GAM gives FeRuZn$_{6}$ in Cmcm (remark: not the ground state; doubtful: it includes the strain energy of another functional's geometry) a ΔE$_{mix}$ vs. I4/mmm RuZn$_{3}$ and I4/mmm FeZn$_{3}$ of -19.98 meV atom⁻¹.